First-principles data

| Crystal | Symmetry | Case | Functional | Remark | Result |
|---|---|---|---|---|---|
| a-In–Ga–Zn–O with cation ratio In:Ga:Zn = 3:2:1 | - | O atom (bonded to 1 In and 2 Ga; 2.78 Å from the defect) at interstitial H (charge -1; as H on metal; nearest metals Ga at 1.6 Å, In at 2.5 Å, In at 2.7 Å, Ga at 3.2 Å and Ga at 3.3 Å) | LAK on r2SCAN geometries | such values missed their lab check; a learned potential made the glass; usually not the lowest form at this charge; includes a lasting rearrangement of the glass | ¹⁷O quadrupolar coupling constant C_Q 4.67 MHz |
| Si$_{2}$H$_{6}$ adsorbed on the clean Pt(111) surface | - | coverage 0.94 per nm², reacted: split into 2 × SiH (on Pt) and 4 × H (on Pt), 4 Si-H and 1 Si-Si bonds opened | r2SCAN+rVV10 | - | d$_{min}$(Si_ads-Pt_surf) 2.25 angstrom; d$_{min}$(H_ads-Pt_surf) 1.73 angstrom |
| otherwise adsorbate-free Ge(001)-(2×1) | - | reaction I* + H* → HI(g) (recombinative desorption) at facing atoms of two dimer rows (Ge-I and Ge-H), periodic surface cell, 2.56 nm² | rev-vdW-DF2//r2SCAN+rVV10 | r2SCAN+rVV10 missed its lab check on barriers; no saddle was found | E$_{act}$ 1.65 eV |
| polar Pca2₁ phase of HfO$_{2}$ with 3.12 cat.% Mg and compensating vacancies on 1.56% of O sites | - | stress-free, Hf$_{31}$MgO$_{63}$ SQS supercell, one configuration | DFT-PBEsol | not checked against measurements | computed band gap (counting any defect levels) 3.77 eV |
| OH-terminated amorphous HfO$_{2}$ (6.7 OH nm⁻²) | - | tetrakis(tert-butoxo)hafnium adsorbed on a full inhibitor layer of butylphosphonic acid (bound by BuPO3H2 + OH* → PC4H10O3* + H2O; 3.3 per nm²), simulation cell cross-section 1.19 nm² | transition-state theory on ωB97M-V//r2SCAN+rVV10 | not checked against measurements; crowded by its periodic images; one patch of a glass that a learned potential made; with estimated vibrations | Arrhenius desorption activation energy of the intact molecule at 250 °C 1.03 eV; log10[k$_{des}$,mol (s⁻¹)] at 150 °C 8.5; log10[k$_{des}$,mol (s⁻¹)] at 250 °C 10.9; log10[k$_{des}$,mol (s⁻¹)] at 350 °C 12.4 |
| Cu (copper) | Fm-3m | Cl adatom on the (111) surface, Cl adsorbed in a threefold fcc hollow at the close-packed B step (triangular microfacet), coordinated to 2 edge and 1 terrace Cu, one adsorbate every 7.6 Å along the step, unreconstructed stepped (332) with 11.7 Å wide terraces | DFT-PBEsol | not checked against measurements | relative energy ΔE with respect to the most favorable terrace site -0.28 eV |
| amorphous SiO$_{2}$ surface with Si-CH$_{3}$ species at an areal density of 4.1 nm⁻² | - | C atom (bonded to 3 H and O; C-O 1.43 Å; one of 2 alike) of intact adsorbed Hf(OMe)4, adsorbed at an areal density of 0.69/nm² | PBEsol ΔSCF on r2SCAN+rVV10 geometries | not checked against measurements; one small patch, and a learned potential made the glass | shift in carbon 1s binding energy from that of C bonded to 3 H and O in vapor-phase hafnium tetramethoxide -0.47 eV |
| initially clean W(110) surface with F at a coverage of 10.6 × 10¹⁴ cm⁻² | - | recoil ejection of F from the surface, momentum imparted along the outward normal to the topmost atom, F, held to the surface by 2 F-W bonds, 0.85 nm² surface cell at 0 K | RPBE on r2SCAN geometries | the same calculation in r2SCAN missed its lab check on differences between elements' cohesive energies | neutral F removal energy at frozen geometry 4.79 eV |
| product complex of the gas-phase silylation Rh(hfac)(CO)2 + SiH4 → Rh(SiH3)(CO)2 + Hhfac | - | singlet; Hhfac: hexafluoroacetylacetone (enol), hfac: hexafluoroacetylacetonate | ωB97X-D3(BJ) | - | distance between the H and O atoms that become bonded in the reaction 0.99 angstrom; MBO(H–O) for the bond formed during the reaction 0.88 |
| elementary step CH$_{3}$CH$_{2}$CH$_{2}$CH* + * → CH$_{3}$CH$_{2}$CH$_{2}$C* + H* on Al$_{3}$Ti(110) with Al termination | - | - | optB88-vdW//rev-vdW-DF2 | not checked against measurements | ΔE$_{rxn}$ (species adsorbed separately) 0.19 eV |
| SiCl$_{3}$N(CH$_{3}$)$_{2}$ on the Si-terminated (021) facet of TiSi$_{2}$ in the C49 structure (axis convention a < c < b) | - | - | r2SCAN+rVV10//rev-vdW-DF2 | the same calculation in rev-vdW-DF2 missed its lab check on binding energies | ΔG$_{ads}$ (harmonic approximation, 200 °C, 10 Pa) 0.67 eV; ΔG$_{ads}$ (harmonic approximation, 300 °C, 10 Pa) 0.94 eV; ΔG$_{ads}$ (harmonic approximation, 400 °C, 10 Pa) 1.21 eV |
| GaN in the flat-layer P6_3/mmc-type hexagonal structure (planarity imposed), 16.7% of cation sites occupied by Lu | - | wz (0001) in-plane lattice, ε$_{∥}$ = -2%, 1 SQS, Ga$_{40}$Lu$_{8}$N$_{48}$ | DFT (LDA) | not checked against measurements | lattice constant a 3.173 angstrom; c-axis lattice parameter 5.500 angstrom |
| gaseous Ti(NH2)3(NMe2) | - | - | PBE0-D3(BJ) | - | closest Ti-N separation between the central atom and its ligands 1.875 angstrom; longest Ti–N distance from central atom to ligand 1.906 angstrom; intrinsic atomic orbital charge on the central Ti 1.39 e; Bader charge of the central Ti atom 2.17 e |
| gas-phase reaction Hf(N(CH3)2)4 → Hf(CH3NCH2)(N(CH3)2)2 + HN(CH3)2 | - | - | ωB97M-V//PBE0-D3(BJ) | not checked against measurements | ΔH_298K of reaction 249.3 kJ/mol |
| AlMe2(OiPr) adsorbed on hydroxylated rutile SnO2(110), with 4.7 terminal OH and 4.7 bridging OH per nm² | - | coverage 0.78 per nm², reacted: AlC5H14O (with H from the surface, on O) | HSE06-D3//r2SCAN+rVV10 | not checked against measurements; depends on the slab's thickness; counts from the monomer, though the vapour can be largely dimers | reactive adsorption energy relative to the gas-phase molecule (negative = exothermic) -2.38 eV |
| gas-phase formation of Rh(CH$_{2}$CHCH$_{2}$)$_{2}$Cl and SiH$_{2}$ClCH$_{2}$CHCH$_{2}$ from Rh(CH$_{2}$CHCH$_{2}$)$_{3}$ and SiH$_{2}$Cl$_{2}$ via ligand exchange | - | - | ωB97M-V//ωB97X-D3(BJ) | - | κ$_{Eckart}$ (highest TS, 100 °C) 1; κ$_{Eckart}$ (highest TS, 200 °C) 1; κ$_{Eckart}$ (highest TS, 300 °C) 1; κ$_{Eckart}$ (highest TS, 400 °C) 1 |
| O adatom on Ru(0001) precovered with 9.8 O atoms per nm² | - | cell cross-section 1.02 nm^2 | rev-vdW-DF2 | - | net QTAIM charge on the adsorbate -0.76 e; ΔWF on adsorption 0.16 eV; ω$_{max}$ of the adsorbate (harmonic) 572 cm⁻¹ |
| a-SiN:H with 20 at.% H (Si$_{44}$N$_{62}$H$_{26}$ model) | - | reaction Si-N + H2S → Si-SH + H-N of one molecule with one Si-N bond, at one 1.79 Å bond picked for a low transition state, with the attacked Si bonded to 1 H and 3 N, and the leaving N to 1 H and 2 Si at angles of 119° and 126° to the bond | PBE0-D3(BJ) on r2SCAN+rVV10 geometries | barely checked against measurements; the glass is a bond-switching model; probably about 0.2 eV too low, to judge by coupled cluster on molecules; includes a lasting rearrangement of the glass | transition-state energy relative to the gas-phase molecule and pristine glass 0.27 eV |
| the gas-phase dissociative ionization e⁻ + WF4Cl → WF3Cl⁺ + F + 2 e⁻ | - | - | ωB97M-V//ωB97X-D3(BJ) | not checked against measurements | thermochemical threshold at 0 K 13.41 eV |
| gas-phase reaction MoOF4 + cyclo[NHSiH2NHSiH2] → Mo(cyclo[NSiH2NHSiH2])(OH)F4 | - | second reactant: a molecular model of a silazane ring of two Si; surface modeled: silicon nitride | ωB97X-D3(BJ) | - | net charge on the Mo atom in reactant 1 by Hirshfeld partitioning 1.13 e |
| amorphous Al2O3 with 7.2 OH per nm² | - | reaction O-H* + MoOCl4 → O-MoOCl3* + HCl at a full inhibitor layer of butylphosphonic acid (bound by BuPO3H2 + OH* → PC4H10O3* + H2O; 5.4 per nm²), 1.11 nm² cell, gas at 10 Pa | transition-state theory on rev-vdW-DF2//r2SCAN+rVV10 | not checked against measurements; from a constrained structure, not a true saddle; one patch of a glass that a learned potential made; the reference layer relaxed to a lower form; the slab has a lower form; with estimated vibrations | log10 of the first-order rate constant for reaction of the adsorbed species, in s⁻¹, at 400 °C -54.7 |
| aqueous [AgI3]²⁻ | - | trigonal planar, singlet | B3LYP-D4/C-PCM with no outer waters | - | bond length d(Ag-I) 2.843 angstrom |
| Si0.5Ge0.5(100), with OH on each dimer's Si and H on its Ge, on alternate sides of the row | - | recoil ejection of GeH from the surface, kick along the outward normal to the group GeH as a whole, which has 1 Ge-Ge and 2 Ge-Si bonds to the surface and whose Ge lies 2.12 Å below the highest atom, 1.22 nm² cell at 0 K, one trajectory after a recoil of 8.166 eV | r2SCAN molecular dynamics | - | mag. moment on the GeH (atomic spheres, 144.74 fs) 0.74 μB; mag. moment on the GeH (atomic spheres, 182.16 fs) 0.76 μB |
| DEA reaction of an isolated Cr(PF$_{3}$) molecule yielding Cr⁻ and neutral PF$_{3}$ | - | - | r2SCAN-D4//ωB97X-D3(BJ) | not checked against measurements | thermochemical threshold at 0 K -0.12 eV |
| bulk CoCl$_{2}$ crystal | R-3m | etch reaction CoCl2(s) + NH3(g) → CoCl2(NH3)(g) | rev-vdW-DF2//r2SCAN+rVV10 | only r2SCAN+rVV10 has a lab check's verdict | ΔE$_{rxn}$ per atom removed (overall reaction) 0.75 eV |
| gaseous triisopropylaluminium (Al(iPr)3) | - | C atom (bonded to 3 H and C; one of 6 alike), isolated, in vacuum | PBEsol ΔSCF on r2SCAN+rVV10 geometries | its lab check passed, but lacked some of these elements | binding energy E$_{b}$ of the carbon 1s level with respect to the vacuum level on a scale anchored to one measured peak 290.21 eV; ΔBE(C 1s) vs. gas-phase CH$_{4}$ (reference C bonded to 4 H) -0.63 eV |
| gaseous Ru(allyl)Br(CO)3 | - | name: (allyl)bromotricarbonylruthenium | r2SCAN-D4//ωB97X-D3(BJ) | not checked against measurements | vertical ionization energy 8.76 eV; adiabatic ionization energy 8.35 eV; adiabatic electron affinity including structural rearrangement of the anion 1.41 eV; vertical detachment energy of the rearranged anion 2.68 eV |
| reaction Ta(CH$_{3}$)$_{3}$Cl$_{2}$* + SiI$_{3}$* → Ta(CH$_{3}$)$_{3}$Cl* + SiClI$_{3}$* on the Si-terminated TaSi$_{2}$(10-12) surface | - | - | harmonic transition-state theory on RPBE//rev-vdW-DF2 | - | log10 of the forward rate constant in s⁻¹ at 200 °C, per site at unit coverages -5.8; log10 of the forward rate constant in s⁻¹ at 300 °C, per site at unit coverages -2.5; log10 of the forward rate constant in s⁻¹ at 400 °C, per site at unit coverages -0.1; log10 of the site-normalized backward rate constant in s⁻¹ at unit coverages, 300 °C -0.7 |
| amorphous In-Ga-Zn oxide (In:Ga:Zn = 2:1:1) | - | In atom (neighbours O at 2.10, 2.11, 2.16, 2.17 and 2.22 Å; nearest metal In at 3.15 Å; 2.14 Å from the defect) at an O vacancy (charge +2; the missing O was bonded to 4 In; nearest metals In at 2.1 Å, In at 2.5 Å, In at 2.6 Å, In at 2.7 Å and Zn at 3.6 Å) | DFT (r2SCAN) | not checked against measurements; a learned potential made the glass; without the cell's charged background, about 0.2 eV higher per unit of positive charge; with the core hole its sign may differ | initial-state contribution to the In 1s binding energy shift from the average over In atoms in the defect-free film 0.58 eV; initial-state In 1s core-level binding energy shift relative to the same atom in the defect-free structure 0.85 eV |
| Si (elemental silicon) | Fd-3m | mode I cleavage on (210), cleaved between atomic layers spaced 0.61 Å apart | HSE06 on r2SCAN geometries | not checked against measurements | ideal work of separation to form two surfaces relaxed with (1×1) periodicity 3.44 J/m^2 |
| the reaction CH3C(O)CC(CH2)O* → CH3C(O)CC(CH)O* + H* on Mo(110) | - | - | RPBE//rev-vdW-DF2 | - | activation energy from the adsorbed reactant 0.99 eV |
| SrAuIn | Pnma | r2SCAN-optimized geometry with lattice parameters b < a < c | hybrid DFT (HSE06) | - | areal ballistic conductance for transport normal to the (001) plane 0.288 ×10¹⁵ S/m²; areal ballistic conductance for transport normal to the (100) plane 0.226 ×10¹⁵ S/m²; areal ballistic conductance for transport normal to the (010) plane 0.302 ×10¹⁵ S/m²; areal ballistic conductance for transport normal to the (110) plane 0.289 ×10¹⁵ S/m²; areal ballistic conductance for transport normal to the (101) plane 0.263 ×10¹⁵ S/m²; areal ballistic conductance for transport normal to the (011) plane 0.310 ×10¹⁵ S/m² |